Simulation summary

[PBEsol (partly with r²SCAN force constants) + T-matrix and Boltzmann transport] ZnInGaO4 in R3m, Au dopant on a Zn site (AuZn), ordered host, defect charge +1, defect density 1E20/cm³, carrier scattering of phonons omitted, direction-averaged (remark: the same calculation in r2SCAN missed its lab check on dopants that give free carriers; the real, disordered material conducts heat much less well): κL (300 K, defect mass perturbation only) = 17.8 W/(m K)
[HSE06 (partly with r²SCAN force constants) + T-matrix and Boltzmann transport] 4H-SiC in P63mc, Mg on C's site, 4H polytype, quasi-cubic (k) C site, charge +2, 2 unpaired electrons, Mg relaxed off the site, no free-carrier scattering, 1e20 defects/cm³, averaged over directions (remark: the same calculation in r2SCAN missed its lab check on dopants that give free carriers; the defect's scattering is probably a little low; leaves out scattering by the defect's spin or reorientation; may not be converged in the phonon mesh; from a small supercell, whose images affect the defect strongly): κ_lat at 300 K with the defect modeled as a pure force-constant perturbation = 165 W/(m K)
[r²SCAN + T-matrix and Boltzmann transport] wurtzite AlN in P6_3mc, Ba dopant on an Al site (BaAl), charge state -1, free-carrier scattering neglected, directionally averaged (remark: this method missed its lab check on dopants that give free carriers; the defect's scattering is probably a little low): κph (T = 300 K, n_def = 1 × 10¹⁷ cm⁻³) = 341 W/(m K), κph (T = 300 K, n_def = 1 × 10¹⁸ cm⁻³) = 318 W/(m K), lattice thermal conductivity at 300 K for a defect concentration of 1 × 10¹⁹ cm⁻³ = 239 W/(m K), 300 K lattice thermal conductivity at a defect density of 1E20 cm-3 = 100 W/(m K), κ_lat(300 K) at a defect concentration of 1×10²¹ cm⁻³ = 25.4 W/(m K)
[r²SCAN + T-matrix and Boltzmann transport] alpha-Al2O3 in R-3c, C dopant on an O site (CO), q = -2, defect density 1×10²⁰ cm⁻³, without phonon-carrier scattering, orientational average (remark: this method missed its lab check on dopants that give free carriers; the defect's scattering is probably a little low; the change in the bonds probably reaches beyond the atoms calculated): lattice thermal conductivity κL at 300 K for a boundary mean free path of 20 nm = 11.4 W/(m K), lattice thermal conductivity κL at 300 K for a boundary mean free path of 100 nm = 18.9 W/(m K), lattice thermal conductivity κL at 300 K for a boundary mean free path of 1000 nm = 28.3 W/(m K)
[PBEsol (partly with r²SCAN force constants) + T-matrix and Boltzmann transport] β-Si3N4, P dopant on a N site (PN), 6h N site, charge +1, 1 unpaired electron, no free-carrier scattering, 1e20 defects/cm³, averaged over directions (remark: the same calculation in r2SCAN missed its lab check on dopants that give free carriers; the defect's scattering is probably a little low; leaves out scattering by the defect's spin or reorientation; this method makes the pure crystal's conductivity far too high; rough, as an atom is too loosely held to be harmonic): κ_lat at 300 K with the defect modeled as a pure force-constant perturbation = 69.4 W/(m K)
[HSE06 (partly with r²SCAN force constants) + T-matrix and Boltzmann transport] BN in F-43m, interstitial P atom (P_i), [defect] = 1×10²⁰ cm⁻³, q = +3, ignoring scattering from mobile carriers (remark: the same calculation in r2SCAN missed its lab check on dopants that give free carriers; the defect's scattering is probably a little low; from a small supercell, whose images affect the defect strongly): lattice thermal conductivity κL at 300 K for a boundary mean free path of 20 nm = 48.6 W/(m K), lattice thermal conductivity κL at 300 K for a boundary mean free path of 100 nm = 101 W/(m K), lattice thermal conductivity κL at 300 K for a boundary mean free path of 1000 nm = 175 W/(m K)
[HSE06 (partly with r²SCAN force constants) + T-matrix and Boltzmann transport] zincblende Ge0.5Si0.5, vanadium dopant on a Ge site, ordered model, q = -1, spin moment 2 μB, without phonon-carrier scattering (remark: the same calculation in r2SCAN missed its lab check on dopants that give free carriers; leaves out scattering by the defect's spin or reorientation; from a small supercell, whose images affect the defect strongly; the real, disordered material conducts heat much less well): κph (T = 300 K, n_def = 1 × 10¹⁷ cm⁻³) = 132 W/(m K), κph (T = 300 K, n_def = 1 × 10¹⁸ cm⁻³) = 129 W/(m K), lattice thermal conductivity at 300 K for a defect concentration of 1 × 10¹⁹ cm⁻³ = 107 W/(m K), 300 K lattice thermal conductivity at a defect density of 1E20 cm-3 = 55.1 W/(m K), κ_lat(300 K) at a defect concentration of 1×10²¹ cm⁻³ = 19.7 W/(m K)
[r²SCAN + T-matrix and Boltzmann transport] diamond (C), substitutional Cu atom (CuC), q = -1, 2S = 2, no scattering by free electrons or holes (remark: this method missed its lab check on dopants that give free carriers; leaves out scattering by the defect's spin or reorientation; rough, as its spin state depends on the k-points): κph (T = 300 K, n_def = 1 × 10¹⁷ cm⁻³) = 2300 W/(m K), κph (T = 300 K, n_def = 1 × 10¹⁸ cm⁻³) = 2060 W/(m K), lattice thermal conductivity at 300 K for a defect concentration of 1 × 10¹⁹ cm⁻³ = 1290 W/(m K), 300 K lattice thermal conductivity at a defect density of 1E20 cm-3 = 425 W/(m K)
[r²SCAN + T-matrix and Boltzmann transport] zincblende BP, N dopant on a P site (NP), charge-neutral (remark: this method missed its lab check): κph (T = 300 K, n_def = 1 × 10¹⁷ cm⁻³) = 473 W/(m K), κph (T = 300 K, n_def = 1 × 10¹⁸ cm⁻³) = 471 W/(m K), lattice thermal conductivity at 300 K for a defect concentration of 1 × 10¹⁹ cm⁻³ = 455 W/(m K), 300 K lattice thermal conductivity at a defect density of 1E20 cm-3 = 364 W/(m K), κ_lat(300 K) at a defect concentration of 1×10²¹ cm⁻³ = 188 W/(m K)
[r²SCAN + T-matrix and Boltzmann transport] cubic BAs, Mg dopant on a B site (MgB), [defect] = 1×10²⁰ cm⁻³, q = -1, ignoring scattering from mobile carriers (remark: this method missed its lab check on dopants that give free carriers): lattice thermal conductivity κL at 300 K for a boundary mean free path of 20 nm = 17.0 W/(m K), lattice thermal conductivity κL at 300 K for a boundary mean free path of 100 nm = 41.0 W/(m K), lattice thermal conductivity κL at 300 K for a boundary mean free path of 1000 nm = 73.8 W/(m K)
[HSE06 (partly with r²SCAN force constants) + T-matrix and Boltzmann transport] alpha-GaN, Ni dopant on a Ga site (NiGa), charge q = 0, 2S = 3, n_def = 1×10²⁰ cm⁻³, direction-averaged (remark: the same calculation in r2SCAN missed its lab check; leaves out scattering by the defect's spin or reorientation): lattice thermal conductivity κL at 300 K for a boundary mean free path of 20 nm = 20.8 W/(m K), lattice thermal conductivity κL at 300 K for a boundary mean free path of 100 nm = 57.6 W/(m K), lattice thermal conductivity κL at 300 K for a boundary mean free path of 1000 nm = 133 W/(m K)
[PBEsol (partly with r²SCAN force constants) + T-matrix and Boltzmann transport] zincblende GaAs in F-43m, Ta dopant on a Ga site (TaGa), charge q = 0, 2S = 2 (remark: the same calculation in r2SCAN missed its lab check; leaves out scattering by the defect's spin or reorientation; from a small supercell, whose images affect the defect strongly): κph (T = 300 K, n_def = 1 × 10¹⁷ cm⁻³) = 35.9 W/(m K), κph (T = 300 K, n_def = 1 × 10¹⁸ cm⁻³) = 35.4 W/(m K), lattice thermal conductivity at 300 K for a defect concentration of 1 × 10¹⁹ cm⁻³ = 31.8 W/(m K), 300 K lattice thermal conductivity at a defect density of 1E20 cm-3 = 21.1 W/(m K), κ_lat(300 K) at a defect concentration of 1×10²¹ cm⁻³ = 9.15 W/(m K)